DFT results

Compound  Symmetry  System  measured  Method  Remark  Result
InSn2GeTe  P-3m1  -  -  r2SCAN+rVV10  -  magnetic moment per atom 0.0 μB/atom
orthorhombic Ca₂ZnBi₂  Pmc2₁, No. 26  -  -  r2SCAN+rVV10  -  shear modulus 28 GPa; Young's modulus 68 GPa
rhombohedral NiMnI₄  R-3m, No. 166  -  -  DFT-HSE06  -  computed bandgap 2.2 eV
tetragonal Lu₂Co₉Pt₇  P4/mmm, No. 123  -  -  DFT-PBEsol  the magnetic order is undecided  magnetic moment per atom 0.9 μB/atom
monoclinic Tb₃ONSe₂  C2/m, No. 12  -  -  r2SCANh  4f levels left out  computed minimum direct energy gap 3.03 eV
orthorhombic Li₇Cr₃O₁₀  Fddd, No. 70  -  -  DFT-r2SCAN  -  density ρ 3.66 g/cm^3; cohesive energy of the solid 4.70 eV per atom
tetragonal CrB  I41/amd  no spin  CrB (orthorhombic, Bf type, Cmcm): band gap 0 eV (metallic, no gap)  DFT-r2SCAN  -  computed bandgap 0.0 eV
12R-Ba₄ZrRu₃O₁₂  -  -  -  DFT-r2SCAN  -  highest magnetic moment on any atom 0.89 μ_B; saturation magnetisation μ_0M_s 0.00 T; magnetic energy difference ΔE = E_other − EFM (lowest-energy other order) -1 meV per magnetic atom
tetragonal CaBiO₂I  I4mm, No. 107  -  -  G₀W₀@r2SCAN (with r2SCAN's spin-orbit coupling added)  -  computed G0W0+SOC direct band gap 3.37 eV; computed G₀W₀+SOC gap difference Eg(direct) − Eg(fundamental) 0.15 eV
hexagonal Cs₃Ag₄Te₃Cl  P-6m2, No. 187  -  -  DFT-r2SCAN  -  magnetic moment per atom 0.0 μB/atom
monoclinic BaCaSi₂O₆  C2/c, No. 15  -  -  DFT-HSE06  -  computed minimum direct energy gap 6.67 eV
La2Pd2O5  P42/m  -  density 7.555 g/cm³ (powder, X-ray)  r2SCANh  -  computed minimum direct energy gap 2.53 eV; density ρ 7.53 g/cm^3; decomposition energy ΔEd (compound minus competing phases) -64 meV per atom
Ti3NiB2  Amm2  -  -  DFT-r2SCAN  -  ΔHf -0.7 eV per atom
rhombohedral Cr₃Ti₃O₈  R-3m, No. 166  double counting: fixed, kelvin: 600  -  PBEsol+DMFT at 600 K with a fixed double counting, paramagnetic  -  computed paramagnetic-phase band gap from dynamical mean-field theory 0.0 eV; largest long-lived local moment along one axis in paramagnetic DMFT 4.1 μ_B; maximum instantaneous local moment along a single axis (DMFT) 4.15 μ_B
orthorhombic CaCrSiO₄  F222, No. 22  -  -  r2SCAN+rVV10  -  magnetic moment per atom 0.0 μB/atom
monoclinic KTlF₄  P2/c, No. 13  -  -  DD-r2SCANH with spin-orbit coupling  -  lowest direct band-to-band transition energy minus band gap in DD-r2SCANH 0.00 eV
monoclinic SrCaLaI₇  C2/m, No. 12  -  -  DFT-HSE06  -  computed bandgap 3.4 eV
monoclinic LaCeNp₂O₆  Pm, No. 6  -  -  DFT-r2SCAN  -  ΔHf -3.5 eV per atom
orthorhombic Mn₂SeS  Pmmn, No. 59  -  -  r2SCAN+rVV10  -  magnetic moment per atom 0.0 μB/atom
Li2Si2Se5  P21  -  -  r2SCAN+rVV10  -  density ρ 3.68 g/cm^3; decomposition energy ΔEd (compound minus competing phases) 15 meV per atom; cohesive energy of the solid 3.75 eV per atom
orthorhombic Y₂Ni₃Si₅  Ibam, No. 72  -  -  DFT-r2SCAN  -  ΔHf -0.8 eV per atom
monoclinic RbNiO₂  C2/m, No. 12  -  -  DFT-r2SCAN  -  valence-band-edge weight projected onto oxygen p orbitals 56 %
orthorhombic Rb₂Ni₃Te₄  Fmmm, No. 69  -  -  DFT-PBE  -  ΔHf -0.5 eV per atom
TlBr  R3m  -  -  rev-vdW-DF2  -  magnetic moment per atom 0.0 μB/atom